According to HSE06, ordered Al₀.₂₅Ga₀.₇₅P₀.₇₅Sb₀.₂₅ (P3m1, trigonal) (remark: doubtful: it includes the strain energy of another functional's geometry) has a formation energy per atom of -0.43 eV per atom.
According to rSCAN, Ta2W3Ni (R-3m) (remark: doubtful: it includes the strain energy of another functional's geometry) has a formation energy per atom of 0.06 eV per atom.
At the vdW-DF2 level, MnSiO3 (R-3) shows a formation energy per atom of -2.27 eV per atom. Experiment gives MnSiO3 (rhodonite, P-1) a formation enthalpy of -1321.6 kJ/mol (298.15 K).
At the PBEsol level, CsRb₂Au₃Br₆ (C2/m, monoclinic) shows a formation energy per atom of -0.98 eV per atom.